Simulation summary

FePt2Ni (P4/mmm) by SevenNet-l3i5 (machine-learned potential) -> formation energy -0.03 eV/atom
EuTmMnC2 (Pnma) by PBE+U -> formation energy -0.12 eV/atom